Calculated properties

Q: What does PBE give for ScAlAc$_2$O$_6$ [#225]?
A: The net magnetization is 0.00 μB/atom.

Task: estimate the r2SCAN result for KFeI$_4$ [#125].
Answer: net magnetization 0.00 μB/atom

Task: estimate the PBE result for Ni$_6$Si$_2$B [#189].
Answer: net magnetization 0.00 μB/atom

Q: What does r2SCAN+rVV10 give for BaThBr$_6$ [#148]?
A: The net magnetization is 0.00 μB/atom.